Simulation summary

DFT-r2SCAN run on Li2S3Zr (C2/m) finished: net magnetization = 0.00 μB per atom
DFT-PBEsol run on wurtzite GeSi (P6_3mc), temperature: 300 finished: largest principal value of the PBEsol BTE lattice thermal conductivity tensor at 300 K = 98.02 W/(m K), average κL at 300 K without isotope scattering (PBEsol, phonon BTE) = 118.98 W/(m K), τ_4ph⁻¹/τ_tot⁻¹ of heat-carrying modes (300 K, BTE, PBEsol) = 16.7 %, phonon mean free path at 50% cumulative lattice thermal conductivity at 300 K (BTE, PBEsol) = 847.6 nm, κ_lat (a axis, 300 K, PBEsol BTE) = 98.02 W/(m K), lattice thermal conductivity along the b axis at 300 K from the Boltzmann transport equation with PBEsol = 98.02 W/(m K)
DFT-r2SCAN run on BiCaLiN2 (Pmmm) finished: incompressibility = 33 GPa
DFT-r2SCAN run on L10 PdZn(112) surface finished: surface energy σ = 1.56 J m-2
DFT-r2SCAN run on Zr2Nb2C3O (R-3m) finished: enthalpy of formation = -1.29 eV/atom
DFT-r2SCAN run on C4N4Nb3VZr4 (P4mm) finished: net magnetization = 0.00 μB per atom
SCAN run on BaMnO6PbTc (F-43m) finished: net magnetization = 0.00 μB per atom
DFT-r2SCAN run on CuMgSb(112) surface (I-4c2) (remark: may be polar) finished: surface energy σ = 0.68 J m-2
a thermal average over PBEsol's bands (fitted to HSE06's, with spin-orbit coupling) run on AgAl3As2Se2 (P-4m2) finished: hole conductivity effective mass (HSE06 bands) = 1.004 m₀
TASK run on AsInSe3 (Pnma) finished: TASK-calculated energy separation between the lowest direct gap and the fundamental gap = 0.14 eV
perturbation theory (r2SCAN) run on rock salt MgTe, temperature: 900, bands: hse06, carriers: electrons, doping: 19 finished: electronic contribution to the dielectric constant as entered in AMSET = 7.5
r2SCAN+rVV10 run on BCdLiS3 (Cc) finished: enthalpy of formation = -0.85 eV/atom
r2SCAN+rVV10 run on tetragonal O3SrTi finished: enthalpy of formation = -3.53 eV/atom [lab value: O3SrTi (Pm-3m): formation enthalpy = -398.9 kcal/mol]
DFT-PBEsol run on BeScSi (P6_3/mmc) finished: room-temperature resistivity = 16.4 μΩ·cm
r2SCAN+U run on F6MgMnNi(113) surface (Pna2_1) finished: surface energy σ = 0.74 J m-2
G0W0 from r2SCAN (with r2SCAN's spin-orbit coupling added) run on rhombohedral BaO3Ti (R3m) finished: calculated G0W0+SOC direct band gap = 4.81 eV, calculated difference between the direct and fundamental band gaps (G0W0+SOC) = 0.37 eV